[PET-OMat-S (machine-learned potential)] Pb2Sn2S2TeSe (Pc), 2 + 2 superlattice: ΔH_f = -0.4 eV atom⁻¹
[PET-OMAD-S (machine-learned potential)] TaNbSb4 (P2/c), 2 + 2 superlattice: ΔH_f = -0.3 eV atom⁻¹
[LDA] ZrCl (zirconium monochloride), two-dimensional crystal: ΔH_f = -1.5 eV atom⁻¹
[PBE+D3] Cs₂AgBi (Cmcm) (remark: doubtful: it includes the strain energy of another functional's geometry): ΔH_f = -0.3 eV atom⁻¹
[SevenNet-l3i5 (machine-learned potential)] hexagonal iron telluride: ΔH_f = 0.0 eV atom⁻¹
[PW91] CoCuAl₂ (P4/mmm) (remark: doubtful: it includes the strain energy of another functional's geometry): ΔH_f = -0.4 eV atom⁻¹
[PET-MAD-S 1.6 (machine-learned potential)] CsSnICl2 (P4/mmm): ΔH_f = -1.5 eV atom⁻¹
[RPBE] tulameenite (FePt₂Cu) (remark: not the ground state; doubtful: it includes the strain energy of another functional's geometry): ΔH_f = -0.2 eV atom⁻¹
[LDA] AlBNAs (P-6m2) (remark: doubtful: it includes the strain energy of another functional's geometry): ΔH_f = -0.3 eV atom⁻¹
[PBEsol] Cd₃ZnS₂TeSe (Pm), 1/1 superlattice (remark: doubtful: it includes the strain energy of another functional's geometry): ΔH_f = -0.5 eV atom⁻¹
[PBE+D3(BJ)-ATM] rutile (titanium dioxide): ΔH_f = -3.1 eV atom⁻¹; vs experimental value: formation enthalpy -225.7 kcal/mol (rutile)
[PBE] Cs₂Sn₂IBrCl₄ (P4/mmm), 1/1 superlattice: ΔH_f = -1.4 eV atom⁻¹
[MACE-MPA-0 (machine-learned potential)] Hf₂N (dihafnium nitride) (P4₂/mnm): ΔH_f = -1.3 eV atom⁻¹
[PBEsol] Mg₃Sb₂As₂P₂ (P-42m), 2/2 superlattice: ΔH_f = -0.1 eV atom⁻¹
[PBE+D3(BJ)] HfZrTaNbS₈ (Pm), 2/2 superlattice: ΔH_f = -1.4 eV atom⁻¹
[r2SCAN] Al₂LaYO₆ (R32), 1/1 superlattice (remark: doubtful: it includes the strain energy of another functional's geometry): ΔH_f = -3.6 eV atom⁻¹